DFT results

Task: estimate the MACE-MPA-0 (machine-learned potential) result for Mg₂Ta₂Ti (space group I4/mmm, No. 139).
Answer: enthalpy of formation 0.16 eV per atom